First-principles data

AlZr6N4 (Cmcm) by r2SCAN+rVV10 → density 6.65 g/cm³, energy above competing phases 52 meV/atom, cohesive energy 6.92 eV/atom, states at Fermi level 0.37 per eV per atom
InAl₄Sb₅ (Imm2) by r2SCAN+rVV10 → density 4.57 g/cm³, energy above competing phases 3 meV/atom, cohesive energy 3.39 eV/atom
La₂PtGa (Amm2) by r2SCAN meta-GGA → density 8.50 g/cm³, energy above competing phases 60 meV/atom, cohesive energy 5.02 eV/atom, states at Fermi level 1.05 per eV per atom
GeSb₄S₄ (P3̄m1) by r2SCAN+rVV10 → density 5.04 g/cm³, energy above competing phases 100 meV/atom, cohesive energy 3.21 eV/atom, states at Fermi level 0.03 per eV per atom
Hf6In2N (P-3m1) by r2SCAN meta-GGA → density 12.47 g/cm³, energy above competing phases 38 meV/atom, cohesive energy 5.94 eV/atom, states at Fermi level 0.63 per eV per atom
ScPtP (Pnma) by r2SCAN meta-GGA → density 9.50 g/cm³, energy above competing phases -10 meV/atom, cohesive energy 5.72 eV/atom, states at Fermi level 0.05 per eV per atom
Nb₃Te₂ (I4/mmm) by r2SCAN+D4 → density 7.78 g/cm³, energy above competing phases 2 meV/atom, states at Fermi level 0.51 per eV per atom
wurtzite cadmium oxide by r2SCAN meta-GGA → density 6.57 g/cm³, energy above competing phases 76 meV/atom, cohesive energy 3.12 eV/atom [observed: CdO (Fm-3m): density = 8.15 g/cm³ (293 K, crystalline); CdO (cubic, Fm-3m): cohesive energy = 3.1916 eV per atom (0 K)]
Bi3O3S (R-3) by r2SCAN meta-GGA → density 8.31 g/cm³, energy above competing phases 124 meV/atom, cohesive energy 3.54 eV/atom, states at Fermi level 0.25 per eV per atom
AlGe₂As (I4̄2d) by r2SCAN+rVV10 → density 4.38 g/cm³, energy above competing phases 295 meV/atom, cohesive energy 3.74 eV/atom
CaCoTi(AsO4)3 (R3c) by r2SCAN+U → density 3.70 g/cm³, energy above competing phases 51 meV/atom
Ti₃GaC₄ (Pm3̄m) by GGA-PBEsol → density 5.40 g/cm³, energy above competing phases 423 meV/atom, states at Fermi level 0.27 per eV per atom
LaTi₄S₈ (R3̄m) by r2SCAN meta-GGA → density 3.46 g/cm³, energy above competing phases 13 meV/atom, cohesive energy 5.31 eV/atom, states at Fermi level 0.52 per eV per atom
Al3O3(PO4) (R3m) by r2SCAN meta-GGA → density 3.34 g/cm³, energy above competing phases 18 meV/atom, cohesive energy 6.14 eV/atom
Li₃IrIn₄ (I4/mmm) by r2SCAN+rVV10 → density 8.06 g/cm³, energy above competing phases 31 meV/atom, cohesive energy 3.23 eV/atom, states at Fermi level 0.23 per eV per atom
BaPdSi (P2₁3) by r2SCAN meta-GGA → density 6.00 g/cm³, energy above competing phases -108 meV/atom, cohesive energy 4.41 eV/atom, states at Fermi level 0.22 per eV per atom
Ho₃P₂S (Immm) by r2SCAN meta-GGA → density 7.50 g/cm³, energy above competing phases -7 meV/atom, states at Fermi level 0.23 per eV per atom
ScTe (scandium monotelluride) (Fm3̄m) by r2SCAN+rVV10 → density 5.70 g/cm³, energy above competing phases 76 meV/atom, cohesive energy 4.65 eV/atom, states at Fermi level 0.73 per eV per atom [observed: ScTe (hexagonal, P63/mmc): density = 5.65 g/cm³ (298 K)]
Hg₂Nb₂O₇ (Fd3̄m) by r2SCAN meta-GGA → density 8.06 g/cm³, energy above competing phases -11 meV/atom, cohesive energy 5.06 eV/atom
Ni-diopside (CaNiSi₂O₆) by r2SCAN meta-GGA → density 3.82 g/cm³, energy above competing phases -10 meV/atom, cohesive energy 6.10 eV/atom
La₄Au₃Ge (Pmm2) by r2SCAN meta-GGA → density 9.09 g/cm³, energy above competing phases 32 meV/atom, cohesive energy 4.62 eV/atom, states at Fermi level 0.77 per eV per atom
A15 trivanadium silicide (Pm3̄n) by GGA-PBEsol → density 5.98 g/cm³, energy above competing phases -32 meV/atom, states at Fermi level 1.85 per eV per atom [observed: density = 5.74 g/cm³ (cubic, theoretical density)]
LaAgTl₂ (I4/mmm) by r2SCAN meta-GGA → density 10.25 g/cm³, energy above competing phases 28 meV/atom, cohesive energy 3.10 eV/atom, states at Fermi level 0.51 per eV per atom
ZnZrCl₆ (P3̄1c) by r2SCAN+rVV10 → density 3.09 g/cm³, energy above competing phases 8 meV/atom, cohesive energy 3.82 eV/atom
CaAl2O4 (Cmcm) by r2SCAN meta-GGA → density 3.95 g/cm³, energy above competing phases 91 meV/atom, cohesive energy 6.18 eV/atom [observed: CaAl2O4 (krotite, P21/c): density = 2.94 g/cm³]
Na₂Se₂ (sodium diselenide) (P6₃/mmc) by r2SCAN+rVV10 → density 3.43 g/cm³, energy above competing phases -12 meV/atom, cohesive energy 2.90 eV/atom [observed: density = 3.35 g/cm³ (Li2O2 type)]
Mg2RhAl4Ge2 (I4/mmm) by r2SCAN meta-GGA → density 4.21 g/cm³, energy above competing phases 25 meV/atom, cohesive energy 3.86 eV/atom, states at Fermi level 0.14 per eV per atom
Hf₃ZrN₄ (P6̄m2) by r2SCAN meta-GGA → density 12.06 g/cm³, energy above competing phases 0 meV/atom, cohesive energy 7.43 eV/atom, states at Fermi level 0.08 per eV per atom
MgZr4N5 (I4/m) by r2SCAN meta-GGA → density 6.49 g/cm³, energy above competing phases 13 meV/atom, cohesive energy 6.66 eV/atom, states at Fermi level 0.21 per eV per atom
Ag2CdZn3Ga2S8 (P1) by r2SCAN+rVV10 → density 4.56 g/cm³, energy above competing phases 8 meV/atom, cohesive energy 3.48 eV/atom
Sc₂OsZn (Fm3̄m) by r2SCAN+rVV10 → density 8.43 g/cm³, energy above competing phases 22 meV/atom, cohesive energy 5.14 eV/atom, states at Fermi level 0.45 per eV per atom
NpN (Fm-3m) by r2SCAN meta-GGA → density 13.63 g/cm³, cohesive energy 6.13 eV/atom [observed: density = 14.1 g/cm³ (NaCl type)]